DFT results

r2SCAN predicts that NaLaEuH6 [P3] has a distance to the next valence band of its spin of 0.00 eV and a distance to the valence top of the other spin of 2.88 eV.
r²SCAN+U gives monoclinic Cr₂Ag₅F₁₂ [C2/m] a distance to the next valence band of its spin of 0.11 eV.
r²SCAN+rVV10 gives orthorhombic PuAuRbSe₃ [Cmcm] a distance to the next valence band of its spin of 0.15 eV.
r²SCAN+U gives orthorhombic TaMnBa₄O₈ [Cmmm] a distance to the next valence band of its spin of 1.11 eV.